Calculated properties

Within HISS, a neutral sulfur vacancy in orthorhombic Sc4As3S (Cmmm) (32-site supercell) is found to have a density of electronic states g(E) within roughly 0.4 eV on either side of the Fermi level of 0.223 states/eV per atom. trigonal RbGaPH (P3m1) was studied in r2SCAN, where its mean atomic volume equals 21.3 Å3/atom. NaBa3SbO6 (R-3c) was studied in PBEsol+SOC, where its calculated largest gap near EF equals 3.024 eV and its calculated energy gap between occupied and unoccupied states equals 3.024 eV. Within HSEsol, tetragonal SrRuSi3 (I4mm) is found to have a density of electronic states g(E) within roughly 0.2 eV on either side of the Fermi level of 0.377 states/eV per atom. cubic TiBi (P213) was studied in r2SCAN, where its mean atomic volume equals 21.5 Å3/atom. Within HSE06, monoclinic HfTiZr2Ni2Si6 (Cm) is found to have a density of electronic states g(E) within roughly 0.4 eV on either side of the Fermi level of 0.409 states/eV per atom. Within HISS, a (001) slab of orthorhombic TlFeBr4 (Pnna) (10.1 Å slab) (remark: not the ground state; doubtful: it includes the strain energy of another functional's geometry) is found to have a specific surface energy of 0.03 J/m2. monoclinic FeCr2Se4 (C2/m) was studied in HSE12, where its max. atomic spin moment ms equals 3.611 Bohr magnetons. When it is measured, the ordered moment is 3.4 μB (monoclinic, for Fe, neutron diffraction).